Calculated properties

Compound & Symmetry & Case & Theory & Remark & Result \\
\hline
amorphous In-Ga-Zn oxide (In:Ga:Zn = 10:1:1) & - & In atom (bonded to 6 O; 3.88 Å from the defect) at interstitial H (charge -1; as H on metal; nearest metals In at 1.7 Å, In at 2.0 Å, In at 3.1 Å, In at 3.5 Å and Ga at 3.7 Å) & r2SCAN meta-GGA & not checked against measurements; a learned potential made the glass; usually not the lowest form at this charge; without the cell's charged background, about 0.2 eV higher per unit of positive charge; with the core hole its sign may differ & initial-state contribution to the In 1s binding energy shift from the average over In atoms in the defect-free film 0.69 eV; initial-state In 1s core-level shift (CLS) from the same atom's binding energy in the pristine structure -0.07 eV \\
4H-SiC & - & magnesium–fluorine complex (Mg$_\text{Si}$–F$_\text{i}$), Si(k) site, total magnetization 1 μ_B (q = 0) and 0 μ_B (q = -1) & DD-r2SCAN & - & total mass-weighted distortion ΔQ (0/-1) 2.90 amu^½ Å; maximum atomic displacement between charge states 0 and -1 0.60 Å \\
amorphous In-Zn oxide (In:Zn = 1:1) & - & O atom (bonded to 2 In and 2 Zn; 3.25 Å from the defect) at an O vacancy (charge +2; the missing O was bonded to 2 In and 2 Zn; nearest metals In at 2.1 Å, In at 2.2 Å, Zn at 2.4 Å, Zn at 2.7 Å and Zn at 3.3 Å) & r2SCAN meta-GGA & not checked against measurements; a learned potential made the glass; without the cell's charged background, about 0.2 eV higher per unit of positive charge; with the core hole its sign may differ & initial-state contribution to the O 1s binding energy shift from the average over O atoms in the defect-free film 0.04 eV; initial-state O 1s core-level shift (CLS) from the same atom's binding energy in the pristine structure 0.24 eV \\
V$_2$N & P$\bar{3}$1m & silicon-on-vanadium substitution, chemical-potential range limited by precipitation of the pure elements or by vacancies forming spontaneously, without other compounds as competing phases & optB86b-vdW on r2SCAN geometries & not checked against measurements & Si impurity formation energy in the V-rich limit, referenced to bulk Si 2.53 eV; Si impurity formation energy in the N-rich limit, referenced to bulk Si 0.88 eV \\
amorphous In-Ga-Zn-O (In:Ga:Zn = 1:4:1) & - & Ga atom (bonded to 4 O; 3.26 Å from the defect) at an O vacancy holding one H (charge +1; as H on metal; the missing O was bonded to 1 In, 1 Ga and 2 Zn; nearest metals Zn at 1.9 Å, Zn at 1.9 Å, In at 2.2 Å, Ga at 2.5 Å and Ga at 3.6 Å) & r2SCAN meta-GGA & such values missed their lab check; a learned potential made the glass & C_Q(⁷¹Ga) -5.7 MHz; electric field gradient asymmetry parameter 0.62 \\
gaseous Si(nPr) & - & name: propylsilicon & binary-encounter-Bethe (BEB) theory on Hartree-Fock orbitals with an ωB97M-V threshold & this method missed its lab check & peak electron-impact total ionization cross section (TICS) 12.3 Å² \\
MoCp(CO)2(NO) adsorbed on Mo(321) precovered with 6.6 CO per nm² & - & supercell area of 1.67 nm² & optB88-vdW//rev-vdW-DF2 & the same calculation in rev-vdW-DF2 missed its lab check on clean surfaces; it may split as it lands & adsorption energy relative to that on the clean surface (positive = destabilized) 1.33 eV \\
alpha-quartz SiO$_2$ & - & zirconium–zirconium complex (Zr$_\text{Si}$–Zr$_\text{Si}$), charge +1, spin 1/2, about C1 symmetry, nucleus: Si with 4 O at 1.59 to 1.63 Å, 3.5 Å from the atom with the most spin & PBEsol on HSE06 geometries & the isotropic part lacks core polarization & Si-29 contact hyperfine constant 5.39 MHz; ²⁹Si dipolar hyperfine coupling T (A∥ = a$_{iso}$ + 2T) -0.48 MHz \\
β-Si$_3$N$_4$(0001) (6.0 NH$_2$/nm², 6.0 NH/nm²) & - & C atom (in a molecule with no bond to the surface; bonded to O and 3 C; C-O 1.42 Å, C-C 1.53 Å) of intact adsorbed Hf(OtBu)4, coverage = 0.67/nm2 & HSE06 ΔSCF on r2SCAN+rVV10 geometries & not checked against measurements & core-level C 1s binding-energy shift (relative to C bonded to O and 3 C in gaseous Hf(OtBu)4) -0.08 eV \\
protonolysis reaction TaHF$_4$(g) + H$_2$(g) → TaH$_2$F$_3$(g) + HF(g) & - & - & PBE0-D3(BJ)//ωB97X-D3(BJ) & the same calculation in ωB97M-V missed its lab check on transition metals' reaction enthalpies & H(products) − H(reactants) at 298 K 168.6 kJ/mol \\
bare GaAs(110) surface & - & reaction H2S → SH* + H* (dissociative adsorption), 1.35 nm² supercell & rev-vdW-DF2//r2SCAN+rVV10 & not checked against measurements & E$_{ads}$ before reaction (negative = bound) -0.74 eV; reaction energy relative to the separated reactants -0.77 eV \\
H transfer to the surface (SiH$_2$Cl$_2$* → SiHCl$_2$* + H*) on the Si-terminated Mo$_3$Si(110) slab with a preadsorbed F layer of 14.8 atoms nm⁻² & - & supercell area of 1.35 nm² & RPBE//rev-vdW-DF2 & the layer has a lower arrangement that the search missed; the surface itself rearranges; counts from the reactant's rearranged layer; may include a further rebuilding of the surface; it binds differently on the clean surface & change in apparent activation energy relative to the clean surface, both measured from the gas phase 3.15 eV \\
amorphous InGaZnO4 with 6.9 OH per nm² & - & C atom (in C4H13N2OSn; bonded to 3 H and N; C-N 1.46 Å; one of 2 alike) of the adsorbed product of the step O-Sn(NMe2)3* + H2O → O-Sn(NMe2)2(OH)* + HNMe2 (earlier: Sn(NMe2)4 binds at O-H and loses NMe2 as HNMe2), coverage 0.86 per nm² & r2SCAN ΔSCF on r2SCAN+rVV10 geometries & its lab check passed, but had no case like this; one small patch, and a learned potential made the glass; the surface is metastable, as it has a lower form; the product may have lower forms & BE(C 1s) relative to E$_{vac}$ of the surface prior to adsorption (single-line experimental calibration) 289.64 eV \\
INT2 for Si–Ge bond cleavage in Si(OH)$_2$F-GeH$_3$ (SiGe cluster model) by aqueous OH⁻ & - & 3 further explicit waters, etchant at 1 mol/L, associative path; at this point: with the bond broken and a new group on the center & ωB97M-V/SMD//B3LYP-D4 & - & IAO charge on the central Si atom 1.99 e; net atomic charge of the leaving Ge from IAO population analysis -0.36 e \\
gas-phase reaction Al(CH3)Cl2 → AlCl + CH3Cl & - & - & transition-state theory on PBE0-D3(BJ) with Lindemann falloff & the same calculation in ωB97M-V missed its lab check on main-group rates & common logarithm of the gas-phase rate coefficient in s⁻¹ at 300 °C, N$_2$ pressure 100 Pa -24.6 \\
Ru$_2$Si & Pnma & freestanding nanowire (growth direction [010], diameter 0.93 nm), wire stoichiometry Ru$_{14}$Si$_7$, 21 atoms in the 1D unit cell & r2SCAN meta-GGA & magnetic here, unlike the bulk, perhaps spuriously & average bond length change upon relaxation from the ideal cut -1.5 %; largest center-to-center distance between atoms across the nanowire 8.2 Å \\